DFT results

BN, sheet, +1.6% biaxial strain in its plane by DFT (r2SCAN) -> electron affinity 0.82 eV